Computed values

Mn-Fe compound MnFe₂ (Fmmm, No. 69)
functional: MEAM (force field)
polycrystalline shear modulus in the Voigt-Reuss-Hill approximation: 74.25 GPa
Young's modulus (Voigt–Reuss–Hill average): 193.2 GPa
polycrystalline Poisson's ratio ν (Hill average): 0.301
longitudinal sound velocity vl (polycrystalline): 5.797 km s⁻¹
transverse acoustic velocity vT in polycrystalline form: 3.094 km s⁻¹
ΘD (elastic): 450.8 K

lonsdaleite-type tin
functional: vdW-DF-cx
polycrystalline shear modulus in the Voigt-Reuss-Hill approximation: 21.47 GPa
Young's modulus (Voigt–Reuss–Hill average): 54.74 GPa
C11: 72.69 GPa
C12: 28.54 GPa
C13: 19.55 GPa
C33: 84.48 GPa
lab value: Sn (body-centred tetragonal, I41/amd): shear modulus 19 GPa; Sn (β (tetragonal), I41/amd): Young's modulus 44 GPa

HgCdSTe (R3m, No. 160)
functional: PBE
remark: doubtful
polycrystalline shear modulus in the Voigt-Reuss-Hill approximation: 12.30 GPa
Young's modulus (Voigt–Reuss–Hill average): 33.46 GPa
C11: 57.80 GPa
C12: 31.17 GPa
C13: 27.23 GPa
C33: 71.28 GPa

silicon dioxide (P6₂22, No. 180)
functional: CHGNet 0.3.0 (machine-learned potential)
polycrystalline shear modulus in the Voigt-Reuss-Hill approximation: 33.01 GPa
Young's modulus (Voigt–Reuss–Hill average): 91.36 GPa
energy difference ΔE with respect to the P3121 phase: 0.79 meV/atom
polycrystalline Poisson's ratio ν (Hill average): 0.384
longitudinal sound velocity vl (polycrystalline): 8.606 km s⁻¹
transverse acoustic velocity vT in polycrystalline form: 3.735 km s⁻¹
lab value: shear modulus 41.5 GPa (high quartz, high-temperature phase), Young's modulus 99.1 GPa (high quartz, high-temperature phase), Poisson's ratio 0.194 (high quartz, high-temperature phase), longitudinal speed of sound 6.964 km/s (β-quartz, single crystal, 1000 K, Hill average from single-crystal constants, resonance), transverse speed of sound 4.015 km/s (β-quartz, single crystal, 1000 K, Hill average from single-crystal constants, resonance)

Ta₂Cr₂TiC₅ (tantalum chromium titanium carbide) (I4/mmm, No. 139)
functional: SevenNet-l3i5 (machine-learned potential)
polycrystalline shear modulus in the Voigt-Reuss-Hill approximation: 148.2 GPa
Young's modulus (Voigt–Reuss–Hill average): 374.7 GPa
C11: 470.2 GPa
C12: 235.2 GPa
C13: 92.61 GPa
C33: 602.7 GPa

ordered In₀.₅Al₀.₅As (P3m1, No. 156)
functional: PET-MAD-S 1.6 (machine-learned potential)
polycrystalline shear modulus in the Voigt-Reuss-Hill approximation: 31.56 GPa
Young's modulus (Voigt–Reuss–Hill average): 81.01 GPa
C11: 107.4 GPa
C12: 46.32 GPa
C13: 30.65 GPa
C33: 131.2 GPa

HfPtS₄ (hafnium platinum sulfide) (P3m1, No. 156), on the lattice of HfSnS4
functional: PET-OMat-S+D3(BJ) (machine-learned potential)
polycrystalline shear modulus in the Voigt-Reuss-Hill approximation: 18.88 GPa
Young's modulus (Voigt–Reuss–Hill average): 45.10 GPa
C11: 131.3 GPa
C12: 28.51 GPa
C13: 1.91 GPa
C33: 12.69 GPa

Li₂IrReO₆ (lithium iridium rhenium oxide) (R3, No. 146)
functional: SevenNet-0 (machine-learned potential)
polycrystalline shear modulus in the Voigt-Reuss-Hill approximation: 63.16 GPa
Young's modulus (Voigt–Reuss–Hill average): 163.3 GPa
C11: 207.8 GPa
C12: 77.14 GPa
C13: 103.8 GPa
C33: 195.9 GPa